Calculated properties

ordered Mg0.75Zn0.25O (space group #123) by r²SCAN -> VBM shift per unit temperature at 300 K excluding lattice expansion 0.16 meV/K, zero-point shift ΔE_VBM without lattice expansion 242 meV, valence band edge shift at 300 K (fixed lattice) 257 meV
Li6GeBr8 (space group #225) by r²SCAN -> highest phonon frequency ω_max 348 cm⁻¹, ⟨ω_ph⟩ 131 cm⁻¹, Debye temperature from the first moment of the phonon density of states 252 K, largest gap in the vibrational density of states (VDOS) 0 cm⁻¹, ZPE 24.5 meV/atom, specific heat at constant volume at 298 K 0.477 J g⁻¹ K⁻¹
InGa2CrS6 (space group C2/c) by r²SCAN -> specific heat at constant volume at 298 K 0.447 J g⁻¹ K⁻¹
Ca6TiO8 (space group Fm-3m), at 300 K by r²SCAN -> phonon frequency below which 50% of the heat is carried 81 cm⁻¹, phonon frequency below which 90% of the heat is carried 230 cm⁻¹
kermesite (Sb2OS2) (space group #2) by r²SCAN with spin–orbit coupling -> relaxation-time-normalized electrical conductivity of the undoped crystal at 900 K 0.0013 ×10¹⁸ per Ω m s
Gd5Lu3O12 (space group #24) by r²SCAN and HSE06 -> electronic contribution to the dielectric constant 3.71, ionic dielectric constant ε_ion 9.86, refractive index 1.93, refractive index anisotropy (Δn) 0.001, below-gap reflectance 0.100, electronic polarizability 34.1 Å³ per formula unit
PbC10N2H8Br2 (space group #12), electron transport by r²SCAN with spin–orbit coupling -> thermoelectric power at 900 K and a carrier density of 1e+18 cm⁻³ -716 μV/K, thermoelectric power at 900 K and a carrier density of 1e+19 cm⁻³ -517 μV/K, thermoelectric power at 900 K and a carrier density of 1e+20 cm⁻³ -318 μV/K, thermoelectric power at 900 K and a carrier density of 1e+21 cm⁻³ -113 μV/K
Mn3OF5 (space group #12), temperature: 300 K by r²SCAN+U -> median heat-carrier MFP 16 nm, κ-weighted median phonon speed 2.8 km/s, median relaxation time of heat-carrying phonons 4.4 ps
anti-bixbyite Ca3N2 by r²SCAN -> frequency of the strongest IR mode 346 cm⁻¹, IR intensity of the most intense mode 2522 km/mol, total infrared intensity 4409 km/mol, highest polar LO phonon frequency 518 cm⁻¹
Ti2TeSe6 (space group #12), electron transport by HSE06 with spin–orbit coupling -> maximum power factor divided by relaxation time at 300 K with a Seebeck coefficient magnitude of at least 100 μV/K 22 ×10¹⁰ W/(m K² s)
Sr3CaCu2O6 (space group Cm), at 600 K by r²SCAN -> lattice heat conductivity 2.9 W/(m·K), lattice thermal conductivity κ_pure of isotopically pure material 2.9 W/(m·K), lattice thermal conductivity κ_L for 100 nm grains 2.4 W/(m·K), phonon thermal diffusivity 1.0 mm²/s, volumetric heat capacity at constant volume 2.84 MJ/(m³ K), heat-capacity-weighted anharmonic phonon linewidth as a percentage of frequency 5.8
Ca2ZnSb2 (space group Cmc21), holes by HSE06 with spin–orbit coupling -> thermoelectric power at 300 K and a carrier density of 1e+18 cm⁻³ 337 μV/K, thermoelectric power at 300 K and a carrier density of 1e+19 cm⁻³ 161 μV/K, thermoelectric power at 300 K and a carrier density of 1e+20 cm⁻³ 66 μV/K
MgAl2S4 (space group #166) by r²SCAN+rVV10 -> ΔE_f -1.38 eV/atom
BaCo4Sb2O12 (space group #87) by r²SCAN+U -> average Ba vibrational frequency ω_av 89 cm⁻¹, average Co vibrational frequency ω_av 350 cm⁻¹, average Sb vibrational frequency ω_av 243 cm⁻¹, average O vibrational frequency ω_av 511 cm⁻¹
CoGaRhO4 (space group P4122) by r²SCAN+U -> r.m.s. amplitude of thermal vibration of Co along the c-axis at T = 298 K 0.069 Å, √⟨u_⊥c²⟩ of Co at 298 K 0.068 Å, r.m.s. amplitude of thermal vibration of Ga along the c-axis at T = 298 K 0.063 Å, √⟨u_⊥c²⟩ of Ga at 298 K 0.062 Å, r.m.s. amplitude of thermal vibration of Rh along the c-axis at T = 298 K 0.052 Å, √⟨u_⊥c²⟩ of Rh at 298 K 0.052 Å
Ca3TeS2 (space group #164), holes by r²SCAN with spin–orbit coupling -> thermoelectric power at 900 K and a carrier density of 1e+18 cm⁻³ 581 μV/K, thermoelectric power at 900 K and a carrier density of 1e+19 cm⁻³ 385 μV/K, thermoelectric power at 900 K and a carrier density of 1e+20 cm⁻³ 194 μV/K, thermoelectric power at 900 K and a carrier density of 1e+21 cm⁻³ 72 μV/K